{"formula": "Cd₅SSeTe₃", "sg": "R3m", "xc": "Stillinger-Weber (force field)", "volume per atom [Å3/atom]": 30.7}